| Formula | Symmetry | Case | Functional | Remark | Result |
|---|---|---|---|---|---|
| VNi2Si3 | R3m | neutral Ni vacancy (next to 5 Si and 3 V), 24-atom cell, from the pure elements | rev-vdW-DF2 | doubtful: it includes the strain energy of another functional's geometry | E_form 1.36 eV |
| scheelite-type calcium molybdenum oxide | I41/a, no. 88 | substitutional As impurity at the O site (AsO), on 1 of 16 sublattice sites | PBEsol | - | net μ_spin per cell 1 μ_B; largest atomic spin magnetic moment 0.289 μ_B |